Simulation summary

DFT-r2SCAN run on NiScSi2 [Cmcm] finished: 3d-projected electron count per Sc site in the occupied bands = 1.9, occupied Sc 3d band center relative to the Fermi level = -2.38 eV, 3d-projected electron count per Ni site in the occupied bands = 8.9, occupied Ni 3d band center relative to the Fermi level = -2.79 eV, 3p-projected electron count per Si site in the occupied bands = 3.1, occupied Si 3p band center relative to the Fermi level = -4.18 eV